Calculated properties

We ran r2SCAN ΔSCF on Os incorporated on the Sn sublattice in rutile tin dioxide (P4$_{2}$/mnm) (charge +2, atom: Sn with 6 O at 2.04 to 2.25 Å, 3.8 Å from the defect) (remark: such values missed their lab check, which had only other elements) and found that its core-level Sn 3d binding-energy shift (relative to the perfect crystal) is 0.76 eV, its initial-state part of the Sn 3d shift (relative to the perfect crystal) is 0.82 eV and its final-state (screening) part of the Sn 3d shift (relative to the perfect crystal) is -0.06 eV.